Computed values

When an isolated system of one neutral manganese atom and one neutral barium atom (lowest electronic state found, classical scattering, repulsive part of the potential, vs. center-of-mass energy) is calculated with scalar-relativistic r²SCAN (remark: not checked against measurements), the diffusion cross-section Q⁽¹⁾ at E = 100 eV is 4.30 Å², the diffusion cross-section Q⁽¹⁾ at E = 300 eV is 2.73 Å², the diffusion cross-section Q⁽¹⁾ at E = 1000 eV is 1.50 Å² and the diffusion cross-section Q⁽¹⁾ at E = 3000 eV is 0.793 Å².
We ran scalar-relativistic LDA on an isolated system of one neutral aluminum atom and one neutral platinum atom (lowest electronic state found, classical scattering, repulsive part of the potential, vs. center-of-mass energy) (remark: not checked against measurements) and found that its diffusion cross-section Q⁽¹⁾ at E = 100 eV is 3.83 Å², its diffusion cross-section Q⁽¹⁾ at E = 300 eV is 2.40 Å², its diffusion cross-section Q⁽¹⁾ at E = 1000 eV is 1.26 Å² and its diffusion cross-section Q⁽¹⁾ at E = 3000 eV is 0.635 Å².
When an isolated system of one neutral tin atom and one neutral lutetium atom (lowest electronic state found, classical scattering, repulsive part of the potential, vs. center-of-mass energy) is calculated with scalar-relativistic PBE0 (remark: not checked against measurements), the diffusion cross-section Q⁽¹⁾ at E = 100 eV is 5.51 Å², the diffusion cross-section Q⁽¹⁾ at E = 300 eV is 3.51 Å², the diffusion cross-section Q⁽¹⁾ at E = 1000 eV is 2.01 Å² and the diffusion cross-section Q⁽¹⁾ at E = 3000 eV is 1.13 Å².
We ran scalar-relativistic PBE0 on a neutral Os atom interacting with a second neutral Os atom in vacuum (lowest electronic state found, classical scattering, repulsive part of the potential, vs. center-of-mass energy) (remark: not checked against measurements) and found that its diffusion cross-section Q⁽¹⁾ at E = 100 eV is 5.12 Å², its diffusion cross-section Q⁽¹⁾ at E = 300 eV is 3.56 Å², its diffusion cross-section Q⁽¹⁾ at E = 1000 eV is 2.19 Å² and its diffusion cross-section Q⁽¹⁾ at E = 3000 eV is 1.30 Å².
When an isolated system of one neutral silver atom and one neutral bismuth atom (lowest electronic state found, classical scattering, repulsive part of the potential, vs. center-of-mass energy) is calculated with scalar-relativistic CCSD(T) (remark: not checked against measurements), the diffusion cross-section Q⁽¹⁾ at E = 100 eV is 5.84 Å², the diffusion cross-section Q⁽¹⁾ at E = 300 eV is 3.88 Å² and the diffusion cross-section Q⁽¹⁾ at E = 1000 eV is 2.23 Å².
When an isolated system of one neutral scandium atom and one neutral niobium atom (lowest electronic state found, classical scattering, repulsive part of the potential, vs. center-of-mass energy) is calculated with scalar-relativistic r²SCAN (remark: not checked against measurements), the diffusion cross-section Q⁽¹⁾ at E = 100 eV is 3.89 Å², the diffusion cross-section Q⁽¹⁾ at E = 300 eV is 2.43 Å², the diffusion cross-section Q⁽¹⁾ at E = 1000 eV is 1.31 Å² and the diffusion cross-section Q⁽¹⁾ at E = 3000 eV is 0.643 Å².
We ran scalar-relativistic ωB97M-V on an isolated pair of neutral H and Os atoms (lowest electronic state found, classical scattering by the repulsive part of the potential, by centre-of-mass energy) (remark: not checked against measurements) and found that its diffusion cross-section Q⁽¹⁾ at E = 100 eV is 1.18 Å², its diffusion cross-section Q⁽¹⁾ at E = 300 eV is 0.589 Å², its diffusion cross-section Q⁽¹⁾ at E = 1000 eV is 0.229 Å² and its diffusion cross-section Q⁽¹⁾ at E = 3000 eV is 0.0848 Å².
We ran scalar-relativistic MP2 on an isolated system of one neutral silver atom and one neutral indium atom (lowest electronic state found, classical scattering, repulsive part of the potential, vs. center-of-mass energy) (remark: not checked against measurements) and found that its diffusion cross-section Q⁽¹⁾ at E = 100 eV is 5.39 Å² and its diffusion cross-section Q⁽¹⁾ at E = 300 eV is 3.50 Å².
We ran scalar-relativistic r²SCAN on an isolated system of one neutral ruthenium atom and one neutral cesium atom (lowest electronic state found, classical scattering, repulsive part of the potential, vs. center-of-mass energy) (remark: not checked against measurements) and found that its diffusion cross-section Q⁽¹⁾ at E = 100 eV is 5.38 Å², its diffusion cross-section Q⁽¹⁾ at E = 300 eV is 3.53 Å², its diffusion cross-section Q⁽¹⁾ at E = 1000 eV is 1.98 Å² and its diffusion cross-section Q⁽¹⁾ at E = 3000 eV is 1.08 Å².
When an isolated system of one neutral scandium atom and one neutral zirconium atom (lowest electronic state found, classical scattering, repulsive part of the potential, vs. center-of-mass energy) is calculated with scalar-relativistic LDA (remark: not checked against measurements), the diffusion cross-section Q⁽¹⁾ at E = 100 eV is 3.95 Å², the diffusion cross-section Q⁽¹⁾ at E = 300 eV is 2.45 Å², the diffusion cross-section Q⁽¹⁾ at E = 1000 eV is 1.29 Å² and the diffusion cross-section Q⁽¹⁾ at E = 3000 eV is 0.631 Å².
We ran scalar-relativistic CCSD(T) on an isolated system of one neutral iron atom and one neutral rubidium atom (lowest electronic state found, classical scattering, repulsive part of the potential, vs. center-of-mass energy) (remark: not checked against measurements; less sure, as one determinant describes the pair poorly) and found that its diffusion cross-section Q⁽¹⁾ at E = 100 eV is 3.81 Å², its diffusion cross-section Q⁽¹⁾ at E = 300 eV is 2.38 Å², its diffusion cross-section Q⁽¹⁾ at E = 1000 eV is 1.31 Å² and its diffusion cross-section Q⁽¹⁾ at E = 3000 eV is 0.664 Å².
When an isolated pair of neutral Ne and Cs atoms (lowest electronic state found, classical scattering by the repulsive part of the potential, by centre-of-mass energy) is calculated with scalar-relativistic LDA (remark: not checked against measurements; the basis may hold a barely bound electron too tightly), the diffusion cross-section Q⁽¹⁾ at E = 3000 eV is 0.495 Å².